Computed values

Q: What does r2SCAN give for a (001) film of Ag (about 10 Å thick, with Fe for the outermost Ag)?
A: The magnetic moment is 1.25 μB per atom.

Task: estimate the LDA result for the (110) face of CsCl-type FeAl (8.0 Å film).
Answer: magnetic moment 0.61 μB per atom

Task: estimate the PBE result for the (0001) face of dhcp Co (6.1 Å film).
Answer: magnetic moment 1.66 μB per atom

Task: estimate the PBE result for a (100) slab of Pt$_2$Pd$_3$ (about 8 Å thick ({211} on the underlying cubic axes), with Ru for the outermost Pd).
Answer: magnetic moment 0.37 μB per atom

Task: estimate the optB88-vdW result for MoPtS3Se [Pm].
Answer: magnetic moment 0.01 μB per atom

Measurements on FeRh (Pm-3m) find a saturation moment per atom of 1.85 μB (CsCl-type, polycrystal, 52.0 at.% Rh; high-temperature ferromagnetic phase, extrapolated to 0 K, magnetization).
Q: What does PBEsol give for B2 FeRh?
A: The magnetic moment is 2.10 μB per atom.

Q: What does PBE give for the (11$\bar{2}$0) face of CoNiCu [No. 156] (5.0 Å film)?
A: The magnetic moment is 0.82 μB per atom.

Task: estimate the LDA+U result for BiAsFeAlO$_6$ [No. 146].
Answer: magnetic moment 0.50 μB per atom

Task: estimate the PBEsol result for the (11$\bar{2}$0) face of NiPt [No. 166] (5.4 Å film).
Answer: magnetic moment 0.58 μB per atom

Q: What does r2SCAN give for Fe$_2$CoPd [No. 123]?
A: The magnetic moment is 2.07 μB per atom.

Task: estimate the PBEsol result for the (001) face of MnAu$_2$ [No. 139] (8.6 Å film).
Answer: magnetic moment 1.46 μB per atom

Q: What does r2SCAN give for the (100) face of Ni$_3$Fe [No. 59] (8.0 Å film)?
A: The magnetic moment is 1.27 μB per atom.